Computed values

| crystal | space group | case | functional | result |
|---|---|---|---|---|
| Zr6TiBi2 | P31m | neutral Bi vacancy, simulation box of 27 atoms | SCAN | density of states within about 0.4 eV of the Fermi level 0.841 states/eV per atom |
| CrIr2Rh | P4/mmm | neutral Rh vacancy, simulation box of 32 atoms | PBEsol | density of states within about 0.4 eV of the Fermi level 0.896 states/eV per atom; spin polarisation near the Fermi level 34.69 %; largest spin moment on one atom 1.678 μB |
| HfNi2Si2 | I4/mmm | Zn-for-Si substitution, sublattice concentration 1/10 | PBEsol | density of states within about 0.4 eV of the Fermi level 0.597 states/eV per atom |
| Zn2AlTe4 | P-42m | Sn-for-Al substitution, sublattice concentration 1/4 | r²SCAN+SOC | density of states within about 0.4 eV of the Fermi level 0.453 states/eV per atom |